First-principles data

KOsO3 (space group Pm-3m) | LAK | formation energy -1.45 eV per atom
NbW2Re4 (space group I4mm) | r2SCAN+rVV10 (remark: doubtful: it includes the strain energy of another functional's geometry) | formation energy 0.06 eV per atom
Cu2CdSnS2Se2 (space group C2) | PET-MAD-S 1.6 (machine-learned potential) | formation energy -0.50 eV per atom
L12-ordered NiPt3 | PET-OMat-S (machine-learned potential) | formation energy -0.07 eV per atom
LaPbBi2 (space group P4/mmm) | DFT (LDA) | formation energy -0.58 eV per atom
Ti4TaAl5 (space group P4/mmm) | DFT-PBEsol | formation energy -0.38 eV per atom
Ti9Hg3CN2 (space group P-3m1) | DFT (r2SCAN) | formation energy -0.85 eV per atom
Au6CdBi (space group Pmm2) | PET-OMat-S (machine-learned potential) | formation energy -0.05 eV per atom
ordered Hg0.5Zn0.5Se (space group Pmc2_1) | DFT (r2SCAN) | formation energy -0.53 eV per atom
TlGeBiI6 (space group P312) | PET-OMat-S+D3(BJ) (machine-learned potential) | formation energy -0.73 eV per atom
Zr2MoSiC4 (space group P3m1) | MACE-MPA-0 (machine-learned potential) | formation energy 0.07 eV per atom
Z-phase NbCrN | BEEF-vdW | formation energy -0.73 eV per atom
ordered Sr2.5Ca0.5Hg2 (space group P4/mmm) | DFT (r2SCAN) | formation energy -0.47 eV per atom
Sr4Pt3P (space group Pmm2) | hybrid DFT (HSE06) | formation energy -0.94 eV per atom
Mg2Sc2Pt3 (space group R-3m) | PET-OMat-S (machine-learned potential) | formation energy -0.99 eV per atom
BaRuO4 (space group I4_1/amd) | DFT (LDA) (remark: doubtful: it includes the strain energy of another functional's geometry) | formation energy -1.85 eV per atom